Calculated properties

r²SCAN+rVV10 predicts that interstitial N in MgHg4Te5 (I-4m2) has a binding energy of one added N atom of -2.51 eV, a volume that one added N atom takes up of 3.1 Å³ and a change of the cell's net moment with one N atom added of 1 μB.